First-principles data

a-Si₃N₄ surface bearing 4.3 NH₂ groups and 4.3 NH groups per nm², reaction [C4H7O2]* + MoO2Cl2 → Cl* + [C4H7O2]MoO2Cl at a full inhibitor layer of butanoic acid (bound by nPrCOOH + NH2* → C4H7O2* + NH3; 4.3 per nm²), less one molecule per cell,, 1.16 nm² cell, gas at 10 Pa by transition-state theory on HSE06-D3(BJ)//r²SCAN+rVV10 (remark: not checked against measurements; an unconfirmed saddle; its edge-sharing tetrahedra may be unusually reactive; one patch of a glass that a learned potential made; the slab has a lower form; with estimated vibrations) → log₁₀ of the net reaction rate per surface site (s⁻¹) at 250 °C, side reactions ignored -7.9, log₁₀ of the net reaction rate per surface site (s⁻¹) at 400 °C, side reactions ignored -6.3, log₁₀ of the net reaction rate per surface site (s⁻¹) at 550 °C, side reactions ignored -5.3
OH-terminated amorphous SiO₂ (4.1 OH nm⁻²), reaction [CH3O3S]* + Ru(EtCp)2 → EtCp* + [CH3O3S]Ru(EtCp) (Ru(EtCp)2 = bis(ethylcyclopentadienyl)ruthenium) at a full inhibitor layer of methanesulfonic acid (bound by MeSO3H + OH* → CH3SO3* + H2O; 3.4 per nm²), 1.45 nm² cell, gas at 10 Pa by transition-state theory on HSE06-D3(BJ)//r²SCAN+rVV10 (remark: not checked against measurements; from a constrained structure, not a true saddle; one patch of a glass that a learned potential made; the constraint may raise the top; the slab has a lower form; with estimated vibrations) → log₁₀ of the net reaction rate per surface site (s⁻¹) at 150 °C, side reactions ignored -41.8, log₁₀ of the net reaction rate per surface site (s⁻¹) at 250 °C, side reactions ignored -34.5, log₁₀ of the net reaction rate per surface site (s⁻¹) at 350 °C, side reactions ignored -29.4
bare Ru(0001), reaction TiCl4 → TiCl3* + Cl* at a full inhibitor layer of bis(dimethylamino)dimethylsilane (bound by SiMe2(NMe2)2 → SiC6H17N2* + ½ H2; 1.9 per nm²), less one molecule per cell,, 1.57 nm² cell, gas at 10 Pa by transition-state theory on r²SCAN+rVV10 (remark: not checked against measurements; the product can fall back, so it assumes a further step that takes 1 s; with estimated vibrations) → log₁₀ of the net reaction rate per surface site (s⁻¹) at 150 °C, side reactions ignored 2.1, log₁₀ of the net reaction rate per surface site (s⁻¹) at 250 °C, side reactions ignored 1.9, log₁₀ of the net reaction rate per surface site (s⁻¹) at 350 °C, side reactions ignored 1.7
amorphous HfO2 with 6.7 OH per nm², reaction O-H* + HfI4 → O-HfI3* + HI at a full inhibitor layer of butanethiol (bound by BuSH + OH* → C4H9S* + H2O; 3.3 per nm²), 1.19 nm² cell, gas at 10 Pa by transition-state theory on rev-vdW-DF2//r²SCAN+rVV10 (remark: not checked against measurements; one patch of a glass that a learned potential made; with estimated vibrations) → log₁₀ of the net reaction rate per surface site (s⁻¹) at 150 °C, side reactions ignored -6.6, log₁₀ of the net reaction rate per surface site (s⁻¹) at 250 °C, side reactions ignored -5.7, log₁₀ of the net reaction rate per surface site (s⁻¹) at 350 °C, side reactions ignored -5.1
W (110), bare, reaction HfCp(NMe2)3 → C11H22HfN3* + H* (by C-H scission; HfCp(NMe2)3 = (cyclopentadienyl)tris(dimethylamido)hafnium) at a full inhibitor layer of butanoic acid (bound by nPrCOOH → C4H7O* + O* + ½ H2; 4.0 per nm²), less one molecule per cell,, 1.48 nm² cell, gas at 10 Pa by transition-state theory on rev-vdW-DF2//r²SCAN+rVV10 (remark: not checked against measurements; assumes that the H is carried off; with estimated vibrations) → log₁₀ of the net reaction rate per surface site (s⁻¹) at 150 °C, side reactions ignored -0.1, log₁₀ of the net reaction rate per surface site (s⁻¹) at 250 °C, side reactions ignored -1.4, log₁₀ of the net reaction rate per surface site (s⁻¹) at 350 °C, side reactions ignored -2.3